Computed values

Calculations on BaMgRhIn3 in Pmma with r2SCAN meta-GGA yield a CIE 1976 lightness of 79, a CIELAB red-green coordinate a* of 1, a b* coordinate in CIELAB colour space of 2 and a CIELAB chroma C* of 2.
Calculations on YHfZn17 in R3m with r2SCAN meta-GGA yield a CIE 1976 lightness of 81, a CIELAB red-green coordinate a* of 2, a b* coordinate in CIELAB colour space of -3 and a CIELAB chroma C* of 4.
Calculations on Heusler LiAg2In in Fm-3m with r2SCAN meta-GGA yield a CIE 1976 lightness of 88, a CIELAB red-green coordinate a* of 4, a b* coordinate in CIELAB colour space of 38 and a CIELAB chroma C* of 38.
With r2SCAN meta-GGA, we obtain for Ca3Ag2Au2 in Cmmm a CIE 1976 lightness of 81, a CIELAB red-green coordinate a* of -2, a b* coordinate in CIELAB colour space of 1 and a CIELAB chroma C* of 2.
With r2SCAN meta-GGA, we obtain for LaPd3Al5 in Cmcm a CIE 1976 lightness of 77, a CIELAB red-green coordinate a* of 5, a b* coordinate in CIELAB colour space of 9 and a CIELAB chroma C* of 11.
With r2SCAN meta-GGA, we obtain for the tantalum gold carbide Ta3AuC2 in P63/mmc a CIE 1976 lightness of 81, a CIELAB red-green coordinate a* of -1, a b* coordinate in CIELAB colour space of 8 and a CIELAB chroma C* of 8.
With r2SCAN meta-GGA, we obtain for Ca4InAl in C2/c a CIE 1976 lightness of 84, a CIELAB red-green coordinate a* of -1, a b* coordinate in CIELAB colour space of 10 and a CIELAB chroma C* of 10.
With r2SCAN meta-GGA, we obtain for Zr2AgAl in Pmmm a CIE 1976 lightness of 78, a CIELAB red-green coordinate a* of 0.00, a b* coordinate in CIELAB colour space of 4 and a CIELAB chroma C* of 4.